First-principles data

- CuH2 (P42/mnm), (1 0 0) surface plane, d_slab = 10.4 Å: DFT-LDA D(E) averaged from about 0.2 eV below to about 0.2 eV above E_F 0.134 states/eV per atom
- tetragonal O3W (P4/ncc), Nb-for-W substitution (NbW), 1 out of 8: DFT (PBEsol) unit cell dimension a 5.339 Å, lattice constant c 7.882 Å, ⟨d⟩ from the doped site to its 5 NNs 1.923 Å, ΔV/V (per-atom volumes) 3.608 %
- Ge7SiSn4 (P3m1): DFT-LDA unit cell dimension a 4.133 Å, lattice constant c 20.68 Å
- CdHgSTe (P3m1): SevenNet-l3i5 (machine-learned potential) (remark: without LO-TO splitting) highest-frequency Γ mode without LO–TO splitting 239 cm^-1
- InSb-I, (1 1 0) surface plane, d_slab = 6.9 Å: DFT (PBEsol) EA 4.47 eV [experiment: electron affinity = 4.59 eV (single crystal, (110) face, photoelectric threshold minus gap)]
- ordered Mg0.5Zn0.5O (R-3m), (11-20) surface plane, d_slab = 4.5 Å: DFT-LDA γ_surf 2.21 J m⁻²
- alpha-cristobalite GeO2, (0 0 1) surface plane, d_slab = 9.0 Å: DFT-LDA (remark: doubtful: it includes the strain energy of another functional's geometry) γ_surf 1.72 J m⁻²
- FeNiP4 (P2/m), (110) surface, 7.5 Å film: r2SCAN meta-GGA (remark: doubtful) D(E) averaged from about 0.2 eV below to about 0.2 eV above E_F 0.352 states/eV per atom
- α-CV2, (0 1 0) surface plane, d_slab = 11.4 Å: DFT-LDA D(E) averaged from about 0.2 eV below to about 0.2 eV above E_F 0.811 states/eV per atom
- CSi3 (P3m1), (11-20) surface, 5.1 Å film: Tersoff (force field) γ_surf 1.07 J m⁻²
- beta-Si3N4 (P63/m): PBE0@PBE calculated energy band gap 6.48 eV [experiment: Si3N4 (amorphous): band gap = 4.8 eV (photoelectron spectroscopy)]
- InS (P-6m2), 2D form, layer number N = 1: r2SCAN+D3(BJ) calculated lowest direct bandgap 2.447 eV [experiment: bulk InS (β, orthorhombic): smallest direct gap = 2.58 eV]
- CrB-type SiZr, (0 1 0) surface plane, d_slab = 5.0 Å: DFT (PBEsol) (remark: doubtful: it includes the strain energy of another functional's geometry) γ_surf 1.95 J m⁻²
- ordered CaCl1.5Br0.5 (P-6m2), (11-20) surface plane, d_slab = 11.8 Å: PBE0@PBE calculated lowest direct bandgap 6.132 eV
- O2Sn (P42/nmc), (1 0 0) surface plane, d_slab = 14.4 Å: r2SCAN meta-GGA ionization energy 6.95 eV [experiment: O2Sn (P42/mnm): ionisation energy = 7.9 eV (valence band maximum relative to vacuum)]
- ordered Sn0.5Si0.5O2 (Pmn21): DFT-LDA mean atomic volume 9.6 Å^3/atom